r2SCAN meta-GGA run on MgNi3Sc4 in Im-3m finished: bulk modulus = 93 GPa
PET-OMat-S (machine-learned potential) run on trigonal ordered Ba0.5Ca0.5CuP in #164 finished: bulk modulus = 65 GPa
DFT (PBEsol) run on monoclinic ordered Y2Al0.5Ga0.5Si2 in #12 finished: bulk modulus = 92 GPa
HSE06 hybrid DFT run on hexagonal Ta4InC2P in #187 finished: bulk modulus = 213 GPa
HSE06 hybrid DFT run on orthorhombic La2PdSi3 in #25 finished: bulk modulus = 95 GPa
DFT (PBEsol) run on tetragonal LaSc2In3 in #123 finished: bulk modulus = 65 GPa
SevenNet-0 (machine-learned potential) run on NaLiSeO4 in I-4 finished: bulk modulus = 31 GPa
PET-OMat-S (machine-learned potential) run on tetragonal Mn2P in #129 (remark: not the ground state) finished: bulk modulus = 76 GPa
PET-OMat-S (machine-learned potential) run on SrCuZnGa in R3m finished: bulk modulus = 42 GPa
Stillinger-Weber (force field) run on Cd2ZnSe2Te in P3m1 finished: bulk modulus = 54 GPa
DFT (PBEsol) run on monoclinic AlB3SbAs3 in #6 finished: bulk modulus = 106 GPa
DFT (PBEsol) run on orthorhombic ZrSi2C3 in #44 finished: bulk modulus = 187 GPa
DFT (PBEsol) run on hexagonal ordered LaCl1.5I1.5 in #174 finished: bulk modulus = 32 GPa
PET-OMAD-S (machine-learned potential) run on cubic Ti4Ir3PtGe4 in #215 finished: bulk modulus = 157 GPa
DFT (PBEsol) run on tetragonal Tl4GeSb2Te in #121 finished: bulk modulus = 35 GPa
r2SCAN meta-GGA run on EuAg2GaGe in I4mm finished: bulk modulus = 72 GPa
vdW-DF2 run on trigonal PbAg2Se2 in #164 finished: bulk modulus = 41 GPa
SevenNet-0 (machine-learned potential) run on Sc3SeS in P2/m finished: bulk modulus = 52 GPa
DFT (PBEsol) run on hexagonal Ti4C2SbP in #187 finished: bulk modulus = 170 GPa
HSE06 hybrid DFT run on SrCo2Ga2 in I4/mmm finished: bulk modulus = 58 GPa
DFT (PBEsol) run on monoclinic Sr3In2As4 in #12 finished: bulk modulus = 24 GPa
MACE-MPA-0 (machine-learned potential) run on tetragonal Cu3BS4 in #121 finished: bulk modulus = 92 GPa
SevenNet-l3i5 (machine-learned potential) run on tetragonal Fe2Pd3Zn in #123 finished: bulk modulus = 240 GPa
MACE-MPA-0 (machine-learned potential) run on hexagonal Hf2TiN in #194 finished: bulk modulus = 169 GPa
SevenNet-l3i5 (machine-learned potential) run on rhombohedral In4AlN2P3 in #160 finished: bulk modulus = 78 GPa
SevenNet-l3i5 (machine-learned potential) run on Sc4Sb3Se in Pm-3m finished: bulk modulus = 63 GPa
DFT (PBEsol) run on rhombohedral TaZrCrMo3 in #160 finished: bulk modulus = 225 GPa
HSE06 hybrid DFT run on hexagonal LaCu2Ga3 in #191 finished: bulk modulus = 89 GPa
MACE-MPA-0 (machine-learned potential) run on trigonal Nb3Ti2Mo4 in #164 finished: bulk modulus = 190 GPa
PET-MAD-S 1.6 (machine-learned potential) run on Zr6CuIn in Pm-3 finished: bulk modulus = 99 GPa
MACE-MPA-0+D3(BJ) (machine-learned potential) run on monoclinic ZrSnBr8 in #3 finished: bulk modulus = 9 GPa
DFT (PBEsol) run on HgZn3STe3 in P3m1 finished: bulk modulus = 50 GPa